Computed values

[PET-OMAD-S (machine-learned potential)] NaBr3 in P-1: lowest optical phonon at the zone centre (negative if imaginary) = 22.70 cm⁻¹
[HSE12s+SOC] L10 VPt, +1% biaxial strain in the (001) plane: lowest optical phonon at the zone centre (negative if imaginary) = 177.3 cm⁻¹